* 2H-AlN, complex formed by zinc on the aluminum site and germanium on the aluminum site, defect charge of 0: DFT-r2SCAN Bader effective charge of an individual N atom at a distance of 1.2 Å from the defect center -1.99 e, Bader effective charge of an individual N atom at a distance of 2.4 Å from the defect center -2.15 e, mean net Bader charge of 2 nitrogen atoms located 2.5 Å from the center of the defect (algebraically lower of 2 site types there) -2.25 e, N QTAIM charge (single atom, 2.5 Å from the defect centre, higher-valued of 2 site types there) -2.15 e, Bader effective charge of an individual Al atom at a distance of 2.7 Å from the defect center 2.41 e, Bader effective charge of an individual N atom at a distance of 3.3 Å from the defect center -2.16 e